DFT results

| Formula | Case | Method | Remark | Result |
|---|---|---|---|---|
| bare Ru(0001) | reaction [C2F3O2]* + HfCl4 → Cl* + [C2F3O2]HfCl3* at a full inhibitor layer of CF3COOH (bound by CF3COOH → C2O2F3* + ½ H2; 6.3 per nm²), 1.57 nm² cell | optB88-vdW//r²SCAN+rVV10 | not checked against measurements | ΔEr for forming the adsorbed products from the non-interacting reactants -0.47 eV |
| (2×1) Si(100) with H on every dimer atom, one each | etch step (*Si)2(*SiH)SiH + Br2(g) → (*Si)2(*SiH)SiBr + HBr(g) (Br2 replacing H), 1.18 nm² surface cell | rev-vdW-DF2//r²SCAN+rVV10 | not checked against measurements; other bonds change too | net reaction energy including product desorption, relative to the separated reactants -1.81 eV; ΔE from separated reactants to adsorbed products, prior to desorption -2.01 eV; energy to desorb the gaseous product 0.20 eV |
| surface step Rh(C₂H₄)(ads) → Rh(ads) + C₂H₄(ads) on RhAl(110) with mixed Al/Rh termination | - | RPBE//rev-vdW-DF2 | this method puts whole depositions too far uphill | reaction energy for separately adsorbed reactants and products 0.41 eV |
| elementary step *CoCl → *Co + *Cl on Co(0001) | - | r²SCAN+rVV10//rev-vdW-DF2 | this method puts whole depositions too far uphill | reaction energy for separately adsorbed reactants and products -0.17 eV |